Simulation summary

TiVN(11-20) (P3m1), 7.2-Å-thick slab | optB88-vdW | work function: 3.01 eV
Rb2SeF4Br2 (I4/mmm), Ba substituting for Rb, 1 in 8 | DFT (PBEsol) | substitution energy: -2.15 eV
Ru5Si3 (Pbam), Bi at the Ru position (BiRu) (next to 8 Ru and 6 Si), 1 out of 20 | DFT-LDA | density of states within about 0.4 eV of the Fermi level: 0.635 states/eV per atom
BeZnSn2As4(100) (I-42m), 11.5-Å-thick slab | r2SCAN meta-GGA | electron affinity: 4.44 eV
Y2Fe3Al (R-3m), neutral Fe-on-Al antisite, 24-atom cell, from the pure elements | DFT (PBEsol) | defect formation energy: 0.58 eV
Rb4KI5 (I4/mmm) | MACE-MPA-0 (machine-learned potential) | volume: 50.6 Å³/atom
Sc3SiSe(100) (P21/m), 14.9-Å-thick slab | mBEEF | density of states within about 0.2 eV of the Fermi level: 0.812 states/eV per atom
GaAl3P2As2(11-20) (P3m1), 5.9-Å-thick slab | HISS | calculated band gap: 1.99 eV
ordered Sc0.6Ga0.4N, (001) slab, t_film ≈ 8 Å, surface ∥ parent {110}_cubic, outermost N → Sb | optB88-vdW | calculated band gap: 0.00 eV
CoAl11 (P-3m1), neutral Al antisite on the Co site (AlCo), 48-atom supercell | PBEsol+DMFT | largest lasting moment of a d shell in the paramagnet: 0.277 μB | largest instantaneous moment of a d shell: 1.382 μB
ordered InSe0.625S0.375 (Cm) | PBEsol+D3(BJ) | calculated band gap: 0.49 eV
FePt4Pd4 (I4/mmm) | r2SCAN meta-GGA | density of states within about 0.2 eV of the Fermi level: 0.765 states/eV per atom | spin polarisation near the Fermi level: -22.23 % | largest spin moment on one atom: 3.567 μB